Computed values

niobium tungsten carbide NbWC2 (Pmm2) by r2SCAN meta-GGA → N(E) within ~0.4 eV of EF 0.494 states/eV per atom